DFT results

crystal	space group	method	L* value	CIELAB red-green coordinate a*	CIE 1976 b* coordinate	C* (CIELAB color)
Ag2AuTe2	C2/m	r²SCAN+rVV10	71	4	2	4